DFT results

When the Co_i defect in monoclinic InAl7N8 (Cm, no. 8) (alloy with an ordered atomic arrangement) is calculated with HSE06 hybrid DFT (remark: a lower state may be missing; this method missed its lab check), the highest stable defect charge state is 3 e. When CH2CHCHCH adsorbed on N/Ti-terminated TiN(100) is calculated with rev-vdW-DF2, the net atoms-in-molecules (AIM) charge of the adsorbate is -0.62 e, the ΔΦ upon adsorption (1 adsorbate per 1.07 nm²) is 0.31 eV and the top harmonic vibrational frequency of the adsorbed species is 3132 cm-1. We ran LDA on r2SCAN geometries on slip by 1/2[1-10] on (111) in cubic ZnSe (F-43m, no. 216) (shuffle set, n = 2×10²⁰ cm⁻³) (remark: not checked against measurements) and found that its γ_us (normal relaxation only) is 840 mJ/m². We ran r2SCAN ΔSCF on the Ag_i defect in monoclinic HfO2 (charge +1, atom: O with 3 Hf at 2.12 to 2.19 Å and 1 Ag at 2.13 Å, 2.1 Å from the defect) (remark: such values missed their lab check) and found that its O 1s binding energy shift with respect to the corresponding site in the pristine bulk is 0.35 eV, its O 1s binding energy minus its site-averaged value in the defect-free lattice is 0.10 eV, its initial-state component of the oxygen 1s XPS chemical shift, referenced to the same crystallographic site in the defect-free host is 0.63 eV and its final-state relaxation contribution to the O 1s BE shift from the perfect-lattice value at the same site is -0.28 eV. When Si–Si bond rupture in aqueous medium with OH⁻ as the etching species (silicon represented by the cluster Si(SiH3)(OH)F–SiH3) (associative pathway, 3 additional explicit waters, etchant concentration 1 mol/L) is calculated with ωB97M-V/C-PCM//B3LYP-D4 (remark: this method missed its lab check), the free energy of the pre-reaction complex with respect to the isolated reactants at 25 °C is -28.0 kJ mol⁻¹, the Gibbs energy change at 25 °C on going from the separated reactants to transition state 1 (Si-O formation accompanied by 2 H transfers) is 8.9 kJ mol⁻¹, the ΔG for forming the first intermediate, an adduct, from the separate reactants at 25 °C is -30.8 kJ mol⁻¹, the ΔG‡ of TS2 (Si–Si scission, 25 °C) measured from the separated reactants is -20.3 kJ mol⁻¹, the relative free energy of the bond-cleaved second intermediate bearing a new group on its center (25 °C, sum of isolated reactants set to zero) is -37.6 kJ mol⁻¹ and the Gibbs energy ΔG of transition state 3 (hydrogen transfer step) with respect to infinitely separated reactants at 25 °C is -36.4 kJ mol⁻¹. When H solute at the (10-13)[1-210] symmetrical tilt grain boundary in hcp Ru (one impurity atom per 0.67 nm²) is calculated with RPBE (remark: the same calculation in r2SCAN missed its lab check), the E_seg at the most stable segregation site, relative to an interstitial site in bulk Ru (negative if bound) is -0.22 eV. We ran DFT-LDA on antipolar orthorhombic (Pbca) HfO2 doped with 6.25 cat.% Ba, charge-compensated by oxygen vacancies on 3.12% of the O sites (fully relaxed Hf30Ba2O62 supercell, one special quasi-random structure) (remark: not checked against measurements) and found that its calculated band gap E_g (counting any defect levels) is 4.00 eV. We ran RPBE//r2SCAN+rVV10 on the reaction AsH2* + H* → AsH* + H2(g) (elimination from an adsorbed fragment; the group's H leaves with the other site's H) at neighbouring atoms of two dimers in one row (Si-AsH2 and Si-H) on H-terminated Si(001)-(2×1) except at the reaction site (lateral cell area of 2.36 nm²) (remark: not checked against measurements) and found that its energy of reaction to the separated products, best of the sites examined is 0.98 eV. We ran r2SCAN meta-GGA on a Ga atom (bonded to 4 O at 1.83 to 1.89 Å) in amorphous InGaZnO4 (undefected host, quenched structure no. 3) (remark: such values missed their lab check; a learned potential made the glass) and found that its gallium-71 quadrupolar coupling C_Q is 18.3 MHz and its quadrupolar asymmetry parameter η_Q is 0.18. When AlClI2 adsorbed on Al/Sc-terminated Al3Sc(111) is calculated with rev-vdW-DF2 (remark: this method missed its lab check on binding energies), the free energy of adsorption with harmonic vibrational contributions at 200 °C and 10 Pa is -1.00 eV, the free energy of adsorption with harmonic vibrational contributions at 300 °C and 10 Pa is -0.73 eV and the free energy of adsorption with harmonic vibrational contributions at 400 °C and 10 Pa is -0.47 eV. When a surface Ti atom (bonded to 8 Si, and to Cl of the adsorbate; 0.1 Å above the adsorbate-free surface's top heavy atom) beside reacted ClF3 (split into Cl (on Ti) and 3 × F (on Ti)) on bare C54-TiSi2(001) (coverage 0.64 per nm²) is calculated with r2SCAN+rVV10 (remark: the thin slab distorts; the surface is metastable, as it has a lower form; other products may be lower), the shortest Ti–Si bond is 2.64 Å, the largest bond length d(Ti–Si) is 2.91 Å and the length of the Ti-Cl bond to the adsorbed species is 2.25 Å. When the gas-phase dissociation AlH(NEtMe2)⁻ (in loosely held pieces) → AlH⁻ + NEtMe2 is calculated with ωB97M-V//ωB97X-D3(BJ) (remark: not checked against measurements; more diffuse functions might bind the anion more; the ion is at best metastable; a dipole-bound anion wouldn't show in this basis), the ΔE_diss(0 K) is 0.19 eV.